{"compound": "pair of neutral Nb and Au atoms in vacuum", "system": "lowest state identified, atoms colliding head-on, vs. initial relative kinetic energy", "method": "scalar-relativistic Hartree-Fock", "remark": "not checked against measurements", "distance of closest approach (at 1000 eV) [Å]": 0.731, "distance of closest approach (at 3000 eV) [Å]": 0.533}
{"compound": "4-layer stack of H-MoTe2 in AbA CaC BcB CbC stacking", "system": "stacking listed bottom to top, anions in uppercase", "method": "r2SCAN+rVV10", "lattice constant (fixed at the lone layer's) [Å]": 3.536}
{"compound": "ScGe2", "space_group": "Cmcm", "system": "r2SCAN structure, axes c < a < b", "method": "LAK + Boltzmann transport with a constant mean free path", "remark": "the same calculation in r2SCAN missed its lab check; a component's sign depends on the scattering that is assumed; so anisotropic that a polycrystal's value can lie far from the mean", "ordinary weak-field Hall coefficient at 295 K (negative if electron-like) (field along a) [×10⁻¹⁰ m³/C]": 1.41, "ordinary weak-field Hall coefficient at 295 K (negative if electron-like) (field along b) [×10⁻¹⁰ m³/C]": 0.963, "ordinary weak-field Hall coefficient at 295 K (negative if electron-like) (field along c) [×10⁻¹⁰ m³/C]": 3.98, "ordinary weak-field Hall coefficient at 295 K (negative if electron-like) (averaged over directions) [×10⁻¹⁰ m³/C]": 2.12}
{"compound": "Si(100)-(2×1) passivated with one H per dimer atom (two per dimer)", "system": "etch step (*Ge)2(*GeH)SiH + H2O2(g) → (*Ge)2SiH(OH) + *GeH(OH) (H2O2 breaking the Si-Ge dimer bond; Ge in place of three of the site's Si neighbours), surface area of 1.18 nm² per cell", "method": "ωB97M-V//r2SCAN+rVV10", "remark": "not checked against measurements", "reaction energy (from the separated reactants to the product) [eV]": -4.66}
{"compound": "RuO₂(ads) on CO-precovered Ru(0001) with a CO areal density of 3.9 × 10^14 cm⁻²", "system": "in-plane cell area 1.02 nm²", "method": "rev-vdW-DF2", "shortest bond from adsorbate Ru to surface Ru [Å]": 2.35, "shortest bond from adsorbate O to surface Ru [Å]": 1.98, "longest Ru-O bond length within the adsorbate [Å]": 1.87}
{"compound": "BaTiO₃ with the perovskite structure", "system": "(001) epi layer, fully strained to SrRuO₃, sp. gr. P4mm", "method": "r2SCAN+rVV10", "remark": "not checked against measurements", "strain energy relative to the stress-free cell [meV per formula unit]": 33.3, "mean in-plane stress (positive if tensile) [GPa]": -4.5, "imposed biaxial strain (positive if tensile) [%]": -2.40}
{"compound": "gaseous IrCl2(NH2)", "system": "name: amidodichloroiridium", "method": "ωB97M-V//ωB97X-D3(BJ)", "electronic energy of the triplet relative to the singlet [eV]": 0.30}
{"compound": "wurtzite AlN doped with In (25% of all cation sites), with the dopants restricted to alternating c-planes", "system": "σ = 0, Al₃₆In₁₂N₄₈ supercell", "method": "DFT (LDA)", "remark": "not checked against measurements", "lattice constant a [Å]": 3.185, "lattice constant c [Å]": 5.161}